Relaxed structures from a DFT study of N2H4 adsorbed on Mo(321) precovered with 7.2 Cl per nm²

They can include metastable forms and reference structures, such as a clean host or a free molecule. Learned potentials proposed many of the starting structures, and made any amorphous part.

A slab (Cl8H4Mo66N2), relaxed in rev-vdW-DF2 with the first 30 atoms held:
80
Lattice="9.9571 0 0 -1.9914 11.1768 0 0 0 22.5" pbc="T T F"
Mo 0 0 6
Mo 7.966 1.863 6
Mo 5.974 3.726 6
Mo 3.983 5.588 6
Mo 1.991 7.451 6
Mo 0 9.314 6
Mo 2.987 0.532 6.841
Mo 0.996 2.395 6.841
Mo 8.961 4.258 6.841
Mo 6.97 6.121 6.841
Mo 4.978 7.983 6.841
Mo 2.987 9.846 6.841
Mo 5.974 1.065 7.683
Mo 3.983 2.927 7.683
Mo 1.991 4.79 7.683
Mo 0 6.653 7.683
Mo 7.966 8.516 7.683
Mo 5.974 10.379 7.683
Mo 8.961 1.597 8.525
Mo 6.97 3.46 8.525
Mo 4.978 5.322 8.525
Mo 2.987 7.185 8.525
Mo 0.996 9.048 8.525
Mo -0.996 10.911 8.525
Mo 3.983 0.266 9.366
Mo 1.991 2.129 9.366
Mo 0 3.992 9.366
Mo 7.966 5.854 9.366
Mo 5.974 7.717 9.366
Mo 3.983 9.58 9.366
Mo 6.998 0.792 10.207
Mo 5.004 2.662 10.213
Mo 3.002 4.528 10.196
Mo 1.005 6.395 10.218
Mo -0.978 8.263 10.217
Mo 6.994 10.124 10.232
Mo 4.026 6.898 11.029
Mo 0.032 1.304 11.09
Mo 8.008 3.178 11.074
Mo 6.015 5.049 11.053
Mo 2.041 8.765 11.069
Mo 0.039 10.622 11.08
Mo 3.002 1.86 11.827
Mo 5.007 0.002 11.896
Mo 0.995 3.709 11.918
Mo -0.971 5.613 11.865
Mo 6.989 7.442 11.875
Mo 5.021 9.305 11.887
Mo 5.987 2.374 12.703
Mo 3.965 4.192 12.717
Mo 2.013 6.028 12.703
Mo 7.935 0.484 12.814
Mo 0.05 7.899 12.785
Mo 8.023 9.768 12.796
Mo 1.04 1.057 13.544
Mo 8.942 3.121 13.526
Mo 6.969 4.765 13.526
Mo 4.979 6.697 13.532
Mo 3.016 8.455 13.457
Mo 1.049 10.485 13.476
Mo 3.97 1.58 14.301
Mo 2.045 3.45 14.275
Mo 8.028 7.156 14.282
Mo 5.846 8.988 14.291
Mo -0.011 5.316 14.424
Mo 3.983 10.903 14.363
Cl 8.902 1.278 15.097
Cl 1.185 8.666 15.143
Cl 7.987 9.376 15.455
N 6.047 4.749 15.601
N 4.959 5.741 15.603
H 5.66 3.819 15.828
H 4.061 5.267 15.797
Cl 2.118 1.608 16.034
Cl 5.524 1.402 16.198
Cl 1.744 4.957 16.198
H 6.741 5.008 16.321
H 5.125 6.422 16.356
Cl 4.712 9.527 16.389
Cl 8.728 6.191 16.462

A slab (Cl8H4Mo66N2), relaxed in rev-vdW-DF2 with the first 30 atoms held:
80
Lattice="9.9571 0 0 -1.9914 11.1768 0 0 0 22.5" pbc="T T F"
Mo 0 0 6
Mo 7.966 1.863 6
Mo 5.974 3.726 6
Mo 3.983 5.588 6
Mo 1.991 7.451 6
Mo 0 9.314 6
Mo 2.987 0.532 6.841
Mo 0.996 2.395 6.841
Mo 8.961 4.258 6.841
Mo 6.97 6.121 6.841
Mo 4.978 7.983 6.841
Mo 2.987 9.846 6.841
Mo 5.974 1.065 7.683
Mo 3.983 2.927 7.683
Mo 1.991 4.79 7.683
Mo 0 6.653 7.683
Mo 7.966 8.516 7.683
Mo 5.974 10.379 7.683
Mo 8.961 1.597 8.525
Mo 6.97 3.46 8.525
Mo 4.978 5.322 8.525
Mo 2.987 7.185 8.525
Mo 0.996 9.048 8.525
Mo -0.996 10.911 8.525
Mo 3.983 0.266 9.366
Mo 1.991 2.129 9.366
Mo 0 3.992 9.366
Mo 7.966 5.854 9.366
Mo 5.974 7.717 9.366
Mo 3.983 9.58 9.366
Mo 6.988 0.802 10.2
Mo 4.987 2.672 10.225
Mo 3.01 4.523 10.209
Mo 1.015 6.394 10.234
Mo -0.968 8.245 10.21
Mo 6.992 10.118 10.219
Mo 8.006 3.174 11.031
Mo 0.035 1.326 11.061
Mo 6.019 5.04 11.075
Mo 4.034 6.893 11.062
Mo 2.028 8.767 11.081
Mo 0.041 10.628 11.074
Mo 4.994 9.317 11.846
Mo 3.003 1.881 11.874
Mo 1.011 3.715 11.895
Mo -0.971 5.576 11.873
Mo 6.994 7.454 11.902
Mo 2.986 11.173 11.899
Mo 7.942 0.47 12.73
Mo 5.994 2.313 12.701
Mo 2.013 6.054 12.707
Mo 7.972 9.815 12.71
Mo 3.979 4.194 12.812
Mo -0.024 7.92 12.815
Mo 0.984 1.042 13.514
Mo 8.961 2.99 13.526
Mo 6.997 4.741 13.462
Mo 4.99 6.792 13.495
Mo 3.004 8.485 13.469
Mo 0.992 10.546 13.528
Mo 2.034 3.465 14.34
Mo -0.06 5.289 14.335
Mo 7.976 7.17 14.333
Mo 4.029 10.911 14.303
Mo 3.955 1.563 14.386
Mo 5.921 9.025 14.356
Cl 5.088 4.955 15.116
Cl 1.074 8.687 15.116
N 0.032 1.016 15.58
N 8.966 2.071 15.611
H 9.538 0.105 15.757
H 8.047 1.666 15.863
Cl 1.755 5.276 15.999
Cl 5.785 1.434 16.099
Cl 7.652 8.854 16.132
H 0.729 1.192 16.323
H 9.215 2.754 16.34
Cl 8.498 5.712 16.333
Cl 4.463 9.462 16.308
Cl 2.745 2.268 16.44

A slab (Cl8H4Mo66N2), relaxed in rev-vdW-DF2 with the first 30 atoms held:
80
Lattice="9.9571 0 0 -1.9914 11.1768 0 0 0 22.5" pbc="T T F"
Mo 0 0 6
Mo 7.966 1.863 6
Mo 5.974 3.726 6
Mo 3.983 5.588 6
Mo 1.991 7.451 6
Mo 0 9.314 6
Mo 2.987 0.532 6.841
Mo 0.996 2.395 6.841
Mo 8.961 4.258 6.841
Mo 6.97 6.121 6.841
Mo 4.978 7.983 6.841
Mo 2.987 9.846 6.841
Mo 5.974 1.065 7.683
Mo 3.983 2.927 7.683
Mo 1.991 4.79 7.683
Mo 0 6.653 7.683
Mo 7.966 8.516 7.683
Mo 5.974 10.379 7.683
Mo 8.961 1.597 8.525
Mo 6.97 3.46 8.525
Mo 4.978 5.322 8.525
Mo 2.987 7.185 8.525
Mo 0.996 9.048 8.525
Mo -0.996 10.911 8.525
Mo 3.983 0.266 9.366
Mo 1.991 2.129 9.366
Mo 0 3.992 9.366
Mo 7.966 5.854 9.366
Mo 5.974 7.717 9.366
Mo 3.983 9.58 9.366
Mo 6.983 0.79 10.21
Mo 4.987 2.675 10.213
Mo 3.006 4.536 10.226
Mo 1.017 6.383 10.212
Mo -0.961 8.26 10.208
Mo 6.983 10.134 10.21
Mo 8 3.175 11.043
Mo 0.04 1.317 11.077
Mo 5.997 5.037 11.075
Mo 4.014 6.899 11.08
Mo 2.041 8.76 11.06
Mo 0.037 10.663 11.069
Mo 6.996 7.438 11.811
Mo 5.027 0.019 11.867
Mo 3.003 1.85 11.882
Mo 1.015 3.712 11.894
Mo -0.984 5.625 11.883
Mo 5.001 9.31 11.91
Mo 6.011 2.329 12.731
Mo 0.017 7.993 12.716
Mo 7.991 9.769 12.689
Mo 7.986 0.476 12.811
Mo 4.012 4.161 12.797
Mo 1.966 6.062 12.809
Mo 8.947 3.061 13.424
Mo 6.999 4.789 13.472
Mo 5.001 6.674 13.544
Mo 3.01 8.671 13.493
Mo 1.067 10.365 13.496
Mo 1.006 1.063 13.718
Mo 6.057 8.95 14.245
Mo 4.112 1.599 14.277
Mo 1.827 3.355 14.296
Mo 7.914 7.213 14.284
Mo 0.001 5.333 14.375
Mo 3.977 10.874 14.451
Cl 8.784 1.361 15.145
Cl 2.976 6.875 15.126
Cl 3.95 3.761 15.443
H -1.609 10.226 15.524
N 0.4 10.133 15.614
N -0.83 10.909 15.617
Cl 6.334 5.758 15.699
H 0.217 9.165 15.935
Cl -0.513 7.048 16.217
H 1.081 10.586 16.245
Cl 0.76 4.053 16.389
Cl 5.328 9.788 16.358
H 1.049 0.237 16.509
Cl 4.888 0.727 16.467
